The H_i–O_i center in diamond cubic elemental silicon (charge +1, Cs symmetry, local vibrational mode: the 3rd highest of 4, shared by the defect's O and H) was studied in RPBE at r2SCAN's lattice, where its harmonic vibrational frequency (64-site supercell, single k-point) equals 978 1/cm.

Within RPBE at r2SCAN's lattice, the C_Si–Li_i center in alpha-quartz silicon(IV) oxide [P3_221, No. 154] (charge -1, C1 symmetry, local vibrational mode: the 2nd highest of 3, an asymmetric O-C-O stretch, in a phonon gap) (remark: its lab check passed, but had no case like this) is found to have a wave number within the harmonic approximation of 975 1/cm.